Stillinger-Weber (force field) run on Cd8SeS3Te4 in P3m1, No. 156 finished: stiffness matrix element C44 = 24.79 GPa, maximum phonon frequency at Γ (simulation cell) = 341.9 cm^-1, mixing enthalpy with respect to P3m1 Cd2SeTe and P3m1 Cd2STe = 0.193 meV per atom, ν_VRH = 0.275, longitudinal sound velocity vl (polycrystalline) = 3.854 km s⁻¹, transverse sound velocity vt of the polycrystalline aggregate = 2.148 km s⁻¹
r2SCAN+D3(BJ) run on PbSnI6 (lead tin iodide) in R3, No. 146, ultrathin sheet, 2 layers finished: E_vac − E_CBM = 5.32 eV
PBE+D3(BJ) run on WMoS2Te2 in Cm, No. 8, ultrathin sheet, 2 layers finished: cleavage energy Ecl = 0.79 J/m2
PBEsol run on NbAs2 (niobium arsenide) in I4/mmm, No. 139, (110) slab, 7.2 Å film finished: specific surface energy = 0.97 J/m2
PBE run on Te, (10-11)-oriented film, about 10 Å thick, with Se for the outermost Te finished: E_vac − E_CBM = 4.72 eV
PBE run on ordered ZnS0.5Se0.5 in P3m1, No. 156, Al_Zn center (site 1 of 6), 4.17% Al finished: lattice parameter along the a axis = 3.970 Å, unit cell dimension c = 19.41 Å, mean dopant–neighbour distance over the 4 closest atoms = 2.439 Å, ΔV/V (per-atom volumes) = 0.976 %
HSE06@PBE run on zinc-blende ZnTe (110), 17.5 Å film finished: computed direct band gap = 2.198 eV; vs measured: bulk ZnTe (cubic, F-43m): band gap = 2.26 eV (300 K)
PBEsol run on ordered Mg0.5Zn0.5Te (11-20) in R3m, No. 160, 6.6 Å film finished: ionization potential = 5.45 eV
HSE06@PBE run on CsSbO2 (001) in C2/c, No. 15, 9.4 Å film finished: ionization potential = 5.13 eV
PBEsol run on BAl2P2As in Imm2, (100) surface, 7.3 Å film finished: E_vac − E_CBM = 4.71 eV
PBE run on ordered Sc0.5In0.5N in R-3m, No. 166, Fe_In center, 1 in 8 finished: total magnetization of the cell = 5 Bohr magnetons, largest atomic spin magnetic moment = 3.575 Bohr magnetons
MACE-MPA-0 (machine-learned potential) run on CoCuFe4O8 (cobalt copper iron oxide) in F-43m, No. 216 finished: average volume per atom = 11.3 Å3/atom